Simulation summary

An Au–C defect pair (Au_Si–C_i) in Si-I (charge -2, spin 1/2, about Cs symmetry, nucleus: Si with 1 C at 1.86 Å, 3 Si at 2.30 to 2.49 Å and 1 Au at 2.42 Å, 1.86 Å from the atom with the most spin) was studied in r2SCAN on HSE06 geometries (remark: another electronic state than HSE06's; the isotropic part lacks core polarization), where its ²⁹Si isotropic hyperfine coupling constant equals 25.9 MHz and its anisotropic part b of the silicon-29 hyperfine interaction (where A∥ = a + 2b) equals -0.07 MHz.
C on Si's site in beta-Si3N4 (P63/m) (charge -1, spin 1/2, about C1 symmetry, nucleus: Si with 4 N at 1.72 to 1.79 Å, 3.0 Å from the atom with the most spin) was studied in r2SCAN on HSE06 geometries (remark: this charge is never the stable one; the isotropic part lacks core polarization), where its ²⁹Si isotropic hyperfine coupling constant equals -70.1 MHz and its anisotropic part b of the silicon-29 hyperfine interaction (where A∥ = a + 2b) equals -4.05 MHz.
Within PBEsol on HSE06 geometries, a F–N defect pair (F_C–N_i) in 4H-SiC (P63mc) (4H polytype, charge +1, spin 1/2, on the hexagonal site of C, about Cs symmetry, nucleus: Si with 4 C at 1.88 to 1.90 Å, 3.02 Å from the atom with the most spin, mean of 2 alike) (remark: a lower, rearranged state exists; the isotropic part lacks core polarization) is found to have a ²⁹Si isotropic hyperfine coupling constant of -1.79 MHz and an anisotropic part b of the silicon-29 hyperfine interaction (where A∥ = a + 2b) of -0.61 MHz.
Within r2SCAN on HSE06 geometries, C on O's site in α-quartz SiO2 (P3221) (charge +1, spin 1/2, about C1 symmetry, nucleus: Si with 3 O at 1.61 to 1.64 Å and 1 C at 1.85 Å, 1.85 Å from the atom with the most spin) (remark: this charge is never the stable one; the isotropic part lacks core polarization) is found to have a ²⁹Si isotropic hyperfine coupling constant of 36.8 MHz and an anisotropic part b of the silicon-29 hyperfine interaction (where A∥ = a + 2b) of -2.76 MHz.